Calculated properties

Task: estimate the HSE06+D3(BJ) result for ordered Zr₁.₅Ti₁.₅Te₂ (Amm2, no. 38) (+2% uniaxial strain along [100]).
Answer: calculated band gap 0.00 eV